Calculated properties

| Crystal | System | Method | Remark | Result |
|---|---|---|---|---|
| solution-phase equilibrium [Zn(C3H4N2)(H2O)5]²⁺ ⇌ [Zn(C3H4N2)(OH)(H2O)3]⁺ + H⁺ + H2O (solvent: water) | ligand, in any protonation state: imidazole | r2SCAN-D4/SMD//B3LYP-D4 with no outer waters and a literature proton hydration energy | the same calculation in ωB97M-V/SMD missed its lab check; the method's mean absolute error on like measurements is 4.0 log units | −log₁₀ Ka (T = 25 °C) 7.7 |
| NiSi(010) (clean surface, Pnma indexing, b = shortest axis) | surface Ni atom (bonded to 6 Si, and to Zn of the adsorbate; 1.4 Å below the adsorbate-free surface's top heavy atom) beside reacted ZnEt2 (split into C2H5Zn (on Ni and Si) and C2H5 (on Si)), at a coverage of 0.44/nm² | PBEsol ΔSCF on r2SCAN+rVV10 geometries | its lab check passed, but had no case like this; the thin slab distorts; the surface is metastable, as it has a lower form; its calibration, in a metal, may not carry over; other products may be lower | Ni 2p3/2 binding energy (referenced to the Fermi level, calibrated to one measured line) 853.39 eV |
| loss of H⁺ from the neutral complex [MnO3(OH)] to give [MnO4]⁻ in water | - | ωB97M-V/C-PCM//B3LYP-D4 with no outer waters and a literature proton hydration energy | the same calculation in ωB97M-V/SMD missed its lab check | −log₁₀ Ka (T = 25 °C) -8.0 |
| an O vacancy in amorphous InGaZnO4 of low density (4.75 g/cm³) | 168-atom sample no. 6 | DD-PBE0 + transition-state theory with r2SCAN prefactors | a learned potential made the glass; not checked against measurements | log10 of the effective defect diffusivity in cm²/s at 100 °C, Fermi level at the conduction band minimum, including trapping at charge 0 -45.6; log10 of the effective defect diffusivity in cm²/s at 200 °C, Fermi level at the conduction band minimum, including trapping at charge 0 -36.1; log10 of the effective defect diffusivity in cm²/s at 300 °C, Fermi level at the conduction band minimum, including trapping at charge 0 -29.8; log10 of the effective defect diffusivity in cm²/s at 400 °C, Fermi level at the conduction band minimum, including trapping at charge 0 -25.4 |